{"formula": "Mg2Cd3Te5", "sg": "R-3m", "xc": "PET-MAD-S 1.6 (machine-learned potential)", "atomic volume [Å^3/atom]": 27.6}